First-principles data

Within HSE06 on r2SCAN geometries, a Zn atom (bonded to 4 O at 1.94 to 2.08 Å) in amorphous InGaZnO₄ quenched at 270 K/ps (defect-free, quenched sample 2) (remark: such values missed their lab check; a learned potential made the glass) is found to have a quadrupole coupling C_Q of ⁶⁷Zn of -18.3 MHz.